DFT results

Sc2Zr2B5C [P-3m1] / r2SCAN meta-GGA / E_form: -0.92 eV/atom
TcOs [P-6m2] / r2SCAN meta-GGA / bulk modulus: 379 GPa
orthorhombic antimony selenide [Pnma], gap: HSE06, wavelength: 589, thickness: 500 / r2SCAN+rVV10 / calculated Kane energy parameter of the lowest vertical band-to-band transition: 0.12 eV
Cs2HfSeS2 [Cmcm] / r2SCAN meta-GGA / volumetric mass density: 4.69 g/cm^3 / cohesive energy (E_coh): 4.44 eV/atom
SnGeS2 [Pmc21] / G0W0@r2SCAN / minimum direct G0W0 band gap (r2SCAN starting point): 2.00 eV / energy of the minimum direct gap above E_g in r²SCAN-based G₀W₀: 0.46 eV
niobium oxytrifluoride [I4] / r2SCAN meta-GGA / average volume per atom: 14.1 A^3/atom
MoPoCl2 [C2/m] / r2SCAN+U+rVV10 / net spin moment: 0.00 μB per atom
Ca3OsH6 [Cmc21] / r2SCAN meta-GGA / E_form: -0.55 eV/atom
ScAl(OH)6 [R-3] / r2SCAN meta-GGA / electronic dielectric permittivity ε_el (r2SCAN meta-GGA): 2.92
K3P [P63/mmc] / DD-r2SCANH / E_g^dir − E_g (DD-r2SCANH): 0.07 eV
Ca2PbI6 [P-31m] / r2SCAN+rVV10 / net spin moment: 0.00 μB per atom
AgAlSiTe4 [I-4] / HSE06 hybrid DFT / average volume per atom: 31.1 A^3/atom
CoNi3Si2 [P-3m1] / r2SCAN meta-GGA / volumetric mass density: 7.58 g/cm^3 / energy relative to the most stable decomposition products: 54 meV per atom / cohesive energy (E_coh): 5.09 eV/atom / D(E_F): 0.43 per eV per atom
FePdCu [Imm2] / DFT (PBE) / volumetric mass density: 9.45 g/cm^3 / energy relative to the most stable decomposition products: 45 meV per atom / cohesive energy (E_coh): 4.08 eV/atom / D(E_F): 0.55 per eV per atom
Cs2CoCl5 [P4/mmm] / r2SCAN+U+rVV10 / calculated minimum direct band gap: 0.81 eV
TlCuFeSe2 [I-4m2] / r2SCAN meta-GGA / volumetric mass density: 7.20 g/cm^3 / energy relative to the most stable decomposition products: 45 meV per atom / cohesive energy (E_coh): 3.49 eV/atom
PaOCl3 [C2/m] / PBE0 / E_g^PBE0: 4.84 eV
K2Cu2TiSe4 [P42/mcm] / DFT (PBE) / net spin moment: 0.00 μB per atom
U2ZrB2N3 [Cmmm] / r2SCAN meta-GGA / net spin moment: 0.00 μB per atom
K2MgSn [P63/mmc] / HSE06 hybrid DFT / calculated minimum direct band gap: 0.20 eV
Cs4AsI [P21/m] / r2SCAN meta-GGA / calculated minimum direct band gap: 0.60 eV
KNbCl3 [P63/mmc] / r2SCAN meta-GGA / site magnetic moment (max.): 1.46 μB / μ_0M: 0.00 T
V4Al [I4/mmm], no spin / r2SCAN meta-GGA / modulus of rigidity (G): 46 GPa / elastic modulus: 127 GPa
InVF3 [Pm-3m], start: HSE06 / G0W0@HSE06 / E_g (G0W0/HSE06): 3.43 eV / spin-conserving E_g^dir (G0W0/HSE06): 3.43 eV / splitting between majority- and minority-spin conduction band edges in HSE06-based G0W0: 0.00 eV / VBM exchange splitting ΔE_ex (G₀W₀/HSE06): 0.00 eV